Calculated properties

## In2IrO6 (Pnnm, No. 58), (001) facet, 13.1 Å thick layer
TASK results
work function: 4.67 eV

## W2B3 (Imm2), (010) surface, 12.3 Å film
HSE06 results
work function: 4.95 eV

## WMo, (100) film, about 8 Å thick, with Nb for the outermost Mo
TASK results
work function: 3.43 eV

## AgAl3 (P4/nmm, No. 129), (100) facet, 7.2 Å thick layer
LDA results
work function: 4.33 eV

## lanthanum diantimonide (LaSb2) (P4/nmm, No. 129), (100) facet, 13.6 Å thick layer
LDA results
work function: 3.20 eV

## LaScNi2Sn2 (P-3m1), (10-10) surface, 11.5 Å film
r2SCAN results
work function: 4.61 eV

## Al3Nb2Zn (P63/mmc, No. 194), (10-10) facet, 4.4 Å thick layer
HSE06 results
work function: 4.37 eV

## CGe2Si2 (Imm2, No. 44), (100) facet, 7.1 Å thick layer
LDA results
remark: doubtful: the cells may differ in a second way, such as a distortion that only some of them made, so their differences needn't come from the stated change
work function: 4.63 eV

## Ca4Zn2Al (R-3m), (10-11) surface, 8.7 Å film
HSE06 results
work function: 2.52 eV

## Mg4TiPt5 (P4/mmm), (110) surface, 6.2 Å film
PBEsol results
work function: 4.26 eV

## Rh3Sn (P63/mmc), (10-10) surface, 14.5 Å film
HSE06 results
work function: 4.69 eV

## WMo9 (P4/mmm), (110) surface, 8.9 Å film
HSE12 results
work function: 4.71 eV

## CoIr2Ru (I4/mmm, No. 139), (100) facet, 7.5 Å thick layer
HSE06 results
remark: doubtful
work function: 5.11 eV

## HfN2Sc (R-3m, No. 166), (11-20) facet, 9.5 Å thick layer
HSE06 results
work function: 2.72 eV

## Al5LaNi2 (Immm, No. 71), (010) facet, 17.5 Å thick layer
HSE12s+SOC results
work function: 4.03 eV

## CrRh2Te4 (C2/m, No. 12), (110) facet, 3.8 Å thick layer
PBEsol results
work function: 4.38 eV

## theta-Al2Cu (I4/mcm), (101) surface, 9.4 Å film
LDA results
work function: 4.71 eV

## In2Pt (I4/mcm, No. 140), (101) facet, 8.5 Å thick layer
HSE06 results
work function: 4.35 eV

## Ag8Pd (I4/mmm, No. 139), (110) facet, 12.1 Å thick layer
LDA results
work function: 4.51 eV

## Mo5V2 (C2/m, No. 12), (001) facet, 20.4 Å thick layer
HSE06 results
work function: 3.69 eV

## ZrV2Te6 (C2/m), sheet, 1 layer
HSE06+D3(BJ) results
work function: 5.50 eV

## Ni2PtRu (I-4m2, No. 119), (100) facet, 5.4 Å thick layer
HISS results
work function: 5.22 eV

## Zr3CoBi (P21/m), (100) surface, 13.5 Å film
HSE06 results
work function: 3.70 eV

## Ag5Cu4 (Fmm2, No. 42), (010) facet, 11.8 Å thick layer
SCAN+rVV10 results
work function: 4.41 eV